Calculated properties

With GGA-PBEsol, we obtain for a (010)-oriented film of ordered BaGe0.5Si0.5 (about 8 Å thick, orientation given in the ordered crystal's axes, with lead in place of the outermost silicon) a work function of 3.1 eV.

Calculations on the (001) cubic Tc surface (Fm-3m, cubic) (3.9 Å slab) with GGA-PBE yield a mean distance to the nearest neighbour of 2.481 Å, a distance between the film's outermost nuclei of 1.554 Å and a shortest distance between two atoms of 2.481 Å.

With r²SCAN, we obtain for the (11-20) surface of HgCdSTe (P3m1) (8.7 Å film) a surface energy of 0.1 J/m².

With GGA-PBE, we obtain for a neutral Ta interstitial in TaSTe (I-4m2) (24-atom cell, from the pure elements) a formation energy of -0.6 eV.

Calculations on the (11-20) surface of Al2NP (R3m) (5.2 Å film) with LDA yield an ionization potential of 5.3 eV.

Calculations on the (111) cubic ordered Mg0.75Cd0.25 surface (Pm-3m, cubic) (5.1 Å slab) with MACE-MPA-0 (machine-learned potential) yield a surface energy of 0.5 J/m².

Calculations on ZrMoS4 (Pmmn) with GFN1-xTB (tight binding) (remark: doubtful: it relaxed to a cell whose proportions differ from the given one's by over 8%) yield a density of states within about 0.4 eV of the Fermi level of 0.586 states/eV per atom.

With r²SCAN, we obtain for N-site O (site 4 of 6) in trigonal ordered Sc0.5In0.5N (P3m1, trigonal) (substitution level 1/18) (remark: doubtful) a net spin moment of the cell of 0.500 μB and a largest spin moment on one atom of 0.041 μB.